First-principles data

| crystal | space group | method | remark | energy of mixing ΔE_mix (reference states: PbSe and PbS, both in space group Fm-3m) [meV atom⁻¹] |
|---|---|---|---|---|
| ordered PbSe0.25S0.75 | #221 | r²SCAN+SOC | doubtful: it includes the strain energy of another functional's geometry | 10.06 |